Simulation summary

[B1WC] Mg2 Pb1 Se4 Zn1 (space group Pm, monoclinic): calculated band-gap energy = 1.7 eV
[vdW-DF-C09] GeS2 (space group Pnnm), on the lattice of PbS2: calculated band-gap energy = 0.6 eV; vs experimental value: unstrained GeS2 (amorphous, glass): optical gap 3.2 eV (approximate)
[DFT (LDA)] rhombohedral BaTiO3: calculated band-gap energy = 2.2 eV; vs experimental value: BaTiO3 (P4mm): band gap 3.3 eV (n-type)
[DFT (r2SCAN)] As1 Nb1 P2 Ta2 (space group Amm2, orthorhombic), -3% strain applied along the [001] axis: calculated band-gap energy = 0.0 eV
[RS-DDH] YInSi2O7 (space group C2): calculated band-gap energy = 6.7 eV
[GLLB-SC] Al5 As1 In1 Sb5 (space group P3m1, trigonal), +1.5% (11-20) biaxial strain: calculated band-gap energy = 0.8 eV
[hybrid DFT (HSE06)] Hf1 S2 (space group Pbcn, orthorhombic): calculated band-gap energy = 1.6 eV; vs experimental value: Hf1 S2 (P-3m1): band gap 1.96 eV (n-type)
[WC] Cu1 Li2 (space group P4/mmm, tetragonal): calculated band-gap energy = 0.0 eV
[hybrid DFT (HSE06)] Se1 Si1 Y2 (space group P4/mmm, tetragonal): calculated band-gap energy = 0.0 eV
[mBEEF] Sn3S4Se2 (space group C2/m), -1.5% uniaxial strain along [010]: calculated band-gap energy = 1.2 eV
[hybrid DFT (HSE06)] Li4RaSb2 (space group R-3m), +1% biaxial strain in the (0001) plane, other dimensions held: calculated band-gap energy = 1.1 eV
[evGW@r2SCAN] Ca3 N2 (space group P-3m1, trigonal), -2.4% (10-10) biaxial strain: calculated band-gap energy = 3.1 eV; vs experimental value: unstrained Ca3 N2 (α, anti-bixbyite, Ia-3): band gap 1.55 eV